Simulation summary

- TiV2RuN2 (space group Imm2): MS-PBEl (remark: doubtful: it includes the strain energy of another functional's geometry) formation energy from the elements -0.69 eV atom⁻¹
- K2RuO2Cl4 (space group I4/mmm): r2SCAN+D3(BJ) calculated minimum vertical band gap 1.787 eV
- Ba2MgSeO6 (space group Fm-3m): GGA-PBEsol formation energy from the elements -2.15 eV atom⁻¹
- C1 Nb2 Si1 (space group P63/mmc, hexagonal): HSE12 mean atomic volume 13.6 Å^3/atom
- Al1 In2 P2 Sb1 (space group Cm, monoclinic): LDA (remark: doubtful: it includes the strain energy of another functional's geometry) formation energy from the elements -0.23 eV atom⁻¹
- Cd1 K2 O4 Zr1 (space group I-4, tetragonal): MACE-MPA-0 (machine-learned potential) (remark: doubtful: it relaxed to a cell whose proportions differ from the given one's by over 8%) bulk modulus B0 25 GPa
- In1 Pt1 Rh1 Sc1 (space group I-4m2, tetragonal): r2SCAN+SOC formation energy from the elements -0.96 eV atom⁻¹
- Ca1 Cd2 Te5 Zn2 (space group R3m, rhombohedral), -0.75% [0001] uniaxial strain: vdW-DF-cx calculated band gap 0.82 eV